DFT results

Y2Sc2Ge2O (space group I4/mmm) | r²SCAN | mean Bader effective charge QB of Y: 1.59 e | mean Bader effective charge QB of Sc: 1.51 e | mean Bader effective charge QB of Ge: -2.35 e | mean Bader effective charge QB of O: -1.51 e